Pt$_{2}$ScSn (Cmcm) | MACE-MPA-0 (machine-learned potential) (remark: without LO-TO splitting) | highest zone-center phonon 202 cm-1